DFT results

According to DFT-r2SCAN, a (010)-oriented monoclinic Ag$_{4}$Al$_{3}$ surface (Cm, No. 8) (4.4 Å film) has a mean NN distance of 2.709 angstrom, a slab thickness between the outermost nuclei of 2.967 angstrom and a shortest interatomic contact of 2.666 angstrom.

At the DFT-r2SCAN level, a (0001)-oriented rhombohedral Co$_{3}$Al$_{4}$ surface (R$\bar{3}$m, No. 166) (12.8 Å film) shows a mean NN distance of 2.402 angstrom, a slab thickness between the outermost nuclei of 11.16 angstrom and a shortest interatomic contact of 2.379 angstrom.

According to DFT-r2SCAN, a (10$\bar{1}$0)-oriented hexagonal CaZnSn surface (P6$_{3}$mc, No. 186) (16.0 Å film) has a mean NN distance of 2.836 angstrom, a slab thickness between the outermost nuclei of 15.02 angstrom and a shortest interatomic contact of 2.652 angstrom.

According to DFT-PBEsol, a (110) film of Pd8ZnIn2 (about 12 Å thick (on the ordered crystal's own axes), with Tl for the outermost In) has a mean NN distance of 2.656 angstrom, a separation of the outermost nuclei along the surface normal of 10.90 angstrom and a minimum distance d$_{min}$ from a substitution site to any atom in the rest of the slab of 2.735 angstrom.

According to DFT-r2SCAN, a (11$\bar{2}$0)-oriented rhombohedral AuIn$_{4}$Sb surface (R$\bar{3}$m, No. 166) (4.6 Å film) has a mean NN distance of 2.882 angstrom, a slab thickness between the outermost nuclei of 3.235 angstrom and a shortest interatomic contact of 2.741 angstrom.

According to DFT-r2SCAN, the (10-10) surface of Ni2Cu7 (P-31m) (15.0 Å film) has a mean NN distance of 2.455 angstrom, a slab thickness between the outermost nuclei of 13.67 angstrom and a shortest interatomic contact of 2.356 angstrom.

At the DFT-r2SCAN level, a (110)-oriented tetragonal Pd$_{8}$In surface (I4/mmm, No. 139) (5.9 Å film) shows a mean NN distance of 2.767 angstrom, a slab thickness between the outermost nuclei of 3.947 angstrom and a shortest interatomic contact of 2.763 angstrom.

At the DFT-HSE06 level, a (100)-oriented tetragonal ordered Cd$_{0.2}$Zn$_{0.8}$Te surface (I$\bar{4}$, No. 82) (14.6 Å film) shows a mean NN distance of 2.603 angstrom, a slab thickness between the outermost nuclei of 14.62 angstrom and a shortest interatomic contact of 2.462 angstrom.

At the DFT-r2SCAN level, a (001)-oriented tetragonal BaCaPb surface (P4/nmm, No. 129) (8.4 Å film) shows a mean NN distance of 3.485 angstrom, a slab thickness between the outermost nuclei of 5.827 angstrom and a shortest interatomic contact of 3.285 angstrom.

According to DFT-HSE06, the (100) surface of Ag2SiS3 (Cmc21) (11.4 Å film) has a mean NN distance of 2.242 angstrom, a slab thickness between the outermost nuclei of 9.570 angstrom and a shortest interatomic contact of 2.073 angstrom.

At the DFT-r2SCAN level, a (110)-oriented tetragonal Ti$_{3}$RhZn$_{2}$ surface (P4mm, No. 99) (8.8 Å film) shows a mean NN distance of 2.594 angstrom, a slab thickness between the outermost nuclei of 7.256 angstrom and a shortest interatomic contact of 2.477 angstrom.

At the DFT-PBEsol level, a (110)-oriented L10 CoNi surface (P4/mmm, No. 123) (8.6 Å film) shows a mean NN distance of 2.393 angstrom, a slab thickness between the outermost nuclei of 6.800 angstrom and a shortest interatomic contact of 2.375 angstrom.

According to HSE06+D3, a 2D sheet of monoclinic InSb$_{5}$Te$_{9}$ (Cm, No. 8) (2 layers) has a mean NN distance of 2.974 angstrom, a separation of the outermost nuclei along the surface normal of 17.63 angstrom and an average spacing between neighboring layers of 10.31 angstrom.

At the DFT-r2SCAN level, a (001)-oriented tetragonal Pd$_{4}$Te surface (P$\bar{4}$2$_{1}$c, No. 114) (8.6 Å film) shows a mean NN distance of 2.621 angstrom, a slab thickness between the outermost nuclei of 6.876 angstrom and a shortest interatomic contact of 2.595 angstrom.

At the DFT-r2SCAN level, a (100)-oriented tetragonal CaPtCuGa$_{2}$ surface (P4/nmm, No. 129) (4.3 Å film) shows a mean NN distance of 2.554 angstrom, a slab thickness between the outermost nuclei of 2.799 angstrom and a shortest interatomic contact of 2.456 angstrom.

According to DFT-r2SCAN, the (10-11) surface of AlB2-type MgB2 (P6/mmm) (6.3 Å film) has a mean NN distance of 1.909 angstrom, a slab thickness between the outermost nuclei of 4.632 angstrom and a shortest interatomic contact of 1.641 angstrom.